Task: estimate the HSE result for rhombohedral Na2TiTeO6 (11-20) (space group R-3) (5.4 Å thick).
Answer: surface energy 0.8 J/m^2

Q: What does SevenNet-l3i5 (machine-learned potential) give for orthorhombic Y2S2Se (1 0 0) (space group Immm) (12.0 Å thick)?
A: The surface energy is 0.9 J/m^2.

Q: What does DFT-LDA give for monoclinic KTiPSe5 (1 1 0) (space group C2/m) (13.5 Å thick) (remark: doubtful: it includes the strain energy of another functional's geometry)?
A: The surface energy is 0.4 J/m^2.

Task: estimate the BEEF-vdW result for orthorhombic Mg2ZrIr3 (0 1 0) (space group Cmmm) (6.7 Å thick).
Answer: surface energy 2.1 J/m^2

Q: What does BEEF-vdW give for orthorhombic La3RhAu (1 1 0) (space group Cmcm) (11.7 Å thick) (remark: doubtful: it includes the strain energy of another functional's geometry)?
A: The surface energy is 0.9 J/m^2.

Task: estimate the r2SCAN+SOC result for rhombohedral TaW2Mo2 (0001) (space group R-3m) (4.6 Å thick).
Answer: surface energy 3.1 J/m^2

Q: What does r²SCAN give for the (0001) surface of Mg3Au2Ag2 (space group R-3m) (20.1 Å film)?
A: The surface energy is 1.0 J/m^2.

Q: What does SOGGA give for hexagonal CaAg2In (10-10) (space group P6_3/mmc) (8.2 Å thick) (remark: doubtful: it includes the strain energy of another functional's geometry)?
A: The surface energy is 1.1 J/m^2.

Q: What does optPBE-vdW give for hexagonal Hf4AuSnN2 (11-20) (space group P-6m2) (6.5 Å thick) (remark: doubtful: it includes the strain energy of another functional's geometry)?
A: The surface energy is 1.8 J/m^2.

Task: estimate the r²SCAN result for the (001) surface of La3Ag3In (space group P-1) (14.6 Å film).
Answer: surface energy 0.8 J/m^2

Task: estimate the GGA-PBEsol result for the (010) surface of NaNiO2 (space group P21/c) (7.5 Å film).
Answer: surface energy 1.1 J/m^2

Task: estimate the HSE result for L12 AgCu3 (1 1 1) (8.6 Å thick) (remark: doubtful: it includes the strain energy of another functional's geometry).
Answer: surface energy 1.0 J/m^2